With DFT-r2SCAN, we obtain for La3Ni2S6 (I4/mmm) (+1.2% biaxial strain in the (001) plane) a volume of 22.3 Å³/atom.
Calculations on Sc3Se2S2 (C2/m, monoclinic) with DFT-PBEsol yield a volume of 21.5 Å³/atom.